{"formula": "HfSe3 on In2Se3-oct", "xc": "r2SCAN+rVV10", "remark": "unreliable, as it has next to no gap", "binding energy [meV/Å²]": 14.63, "spacing [Å]": 3.518, "interface dipole [eV]": -0.295}
{"formula": "vertical MoSeTe/W0.5Mo0.5Te2 heterostructure of monolayers", "xc": "r2SCAN+rVV10", "binding energy [meV/Å²]": 17.20, "spacing [Å]": 3.919, "interface dipole [eV]": -0.03}
{"formula": "vertical ZrSSe/MoTe2 heterostructure of monolayers", "xc": "r2SCAN+rVV10", "remark": "unreliable, as it has next to no gap", "binding energy [meV/Å²]": 15.88, "spacing [Å]": 3.621, "interface dipole [eV]": 0.208}
{"formula": "vertical PtTe2/PtSe2 heterostructure of monolayers", "xc": "r2SCAN+rVV10", "binding energy [meV/Å²]": 15.32, "spacing [Å]": 3.517, "interface dipole [eV]": -0.187}